Calculated properties

formula  symmetry  case  theory  remark  defect formation energy [eV]
Sc4In3N7  C2/m  neutral In-on-Sc antisite (site 1 of 2), 28-atom cell, from the pure elements  r²SCAN  -  4.51
β-Ge₃N₄  P6₃/m  neutral vacant nitrogen site (Va_N) (site 2 of 2), N-rich environment, 28 atoms per supercell  GGA-PBE  -  2.55
Si3C2Ge  C2  neutral C-on-Ge antisite, 36-atom cell, from the pure elements  LDA  doubtful: it includes the strain energy of another functional's geometry  -0.79
Hf₄S₂Se₃Te₃  P3m1  neutral vacant tellurium site (Va_Te) (site 2 of 3), 36-atom host supercell, chemical potentials taken from the elemental phases  optB88-vdW  doubtful: it includes the strain energy of another functional's geometry  2.59
Ti₂TaNbAl₁₂  Pmmm  neutral vacant aluminum site (Va_Al) (site 6 of 6), 32-atom host supercell, chemical potentials taken from the elemental phases  r2SCAN+rVV10  doubtful: it includes the strain energy of another functional's geometry  3.05
GaAlAs₂  P3m1  neutral vacant arsenic site (Va_As) (site 5 of 6), 36-atom host supercell, chemical potentials taken from the elemental phases  optB86b-vdW  doubtful: it includes the strain energy of another functional's geometry  2.93
Al2AsSb  P-4m2  neutral Al vacancy, 32-atom cell, from the pure elements  SevenNet-0 (machine-learned potential)  -  1.45
ScGe₂SbTe₅  P3m1  neutral vacant tellurium site (Va_Te) (next to 6 Ge), 36-atom host supercell, chemical potentials taken from the elemental phases  LDA  -  2.68
SnSi3Ge4  Amm2  neutral Sn vacancy, 32-atom cell, from the pure elements  PET-OMAD-S (machine-learned potential)  -  1.81
FeSi-type CoSi  -  neutral vacant silicon site (Va_Si), Co-rich environment, 32 atoms per supercell  SevenNet-l3i5+D3(BJ) (machine-learned potential)  -  0.64
PdAuSn₈  C2  neutral vacant tin site (Va_Sn) (site 2 of 2), 30-atom host supercell, chemical potentials taken from the elemental phases  r²SCAN  doubtful: it includes the strain energy of another functional's geometry  0.73
B₂NP  R3m  neutral vacant phosphorus site (Va_P), 28-atom host supercell, chemical potentials taken from the elemental phases  WC  doubtful: it includes the strain energy of another functional's geometry  2.28
cubic perovskite PbSnO₃  Pm3̄m  neutral vacant tin site (Va_Sn), 40-atom host supercell, chemical potentials taken from the elemental phases  LAK  -  11.19
SnSSe  -  neutral vacant selenium site (Va_Se) in a sheet, 36-atom host supercell, chemical potentials taken from the elemental phases  GGA-PBE  doubtful  1.51
Zn4TeSe3  P-43m  neutral Te-on-Se antisite, 32-atom cell, from the pure elements  GGA-PBE  -  0.55
Sn3PtS7Se  R3m  neutral Pt-on-Sn antisite, 24-atom cell, from the pure elements  PET-MAD-S 1.6 (machine-learned potential)  -  -0.01
Mg₂GeO₄  Fd3̄m  neutral vacant magnesium site (Va_Mg), 28-atom host supercell, chemical potentials taken from the elemental phases  MS2  doubtful: it includes the strain energy of another functional's geometry  8.89
PbSi₅C₆  P3m1  neutral vacant carbon site (Va_C) (site 4 of 6), 36-atom host supercell, chemical potentials taken from the elemental phases  GGA-PBE  -  3.82
TaMo₃  R3̄m  neutral vacant tantalum site (Va_Ta), Ta-rich environment, 32 atoms per supercell  r²SCAN  doubtful: it includes the strain energy of another functional's geometry  3.87
LiAg₂  P2/m  neutral vacant silver site (Va_Ag) (next to 10 Ag and 2 Li), Li-rich environment, 24 atoms per supercell  LDA  -  0.93
GaAl5N3As3  P3m1  neutral N vacancy (site 2 of 3), 48-atom cell, from the pure elements  r²SCAN  -  3.56
4H-Ag  -  neutral monovacancy (Va_Ag) (site 2 of 2), 36-atom host supercell, chemical potentials taken from the elemental phases  MACE-MPA-0 (machine-learned potential)  -  0.77
HfSiC₂  P3m1  neutral vacant silicon site (Va_Si) (site 2 of 3), 36-atom host supercell, chemical potentials taken from the elemental phases  GGA-PBEsol  -  6.58
A-type Y₂O₃  P3̄m1  neutral yttrium interstitial (Yᵢ), Y-rich environment, 30 atoms per supercell  MACE-MPA-0 (machine-learned potential)  -  4.49